Computed values

Calculations on the band of the twist of NH2 bonded to Hf and Si (mixed with the rock of NH2 bonded to Hf and Si; the lower in wavenumber of 2 such; one mode per cell) at the reacting site before the step N-H* + N-Hf(NH2)3* → (N)2Hf(NH2)2* + NH3 (earlier: HfCl4 binds at N-H and loses Cl as HCl, then NH3 replaces the grafted group's Cl with NH2, releasing HCl (three times)) on β-Si3N4(0001) with 6.0 NH2 and 6.0 NH per nm² (1.5 nm² cell) with r2SCAN+rVV10 yield a portion of the band attributable to the stated motion of 49 %. Calculations on the band of the bend of OH bonded to Si (mixed with the motion of the slab's own bonds; one mode per cell) at the reacting site before the step O-HfCl3* + H2 → O-HfHCl2* + HCl (earlier: HfCl4 binds at O-H and loses Cl as HCl) on hydroxylated α-cristobalite SiO2(101) (single silanols, 4.9 OH/nm²) (lateral cell size 1.6 nm²) with r2SCAN+rVV10 (remark: less sure, as it couples to atoms that were held) yield a portion of the band attributable to the stated motion of 59 %.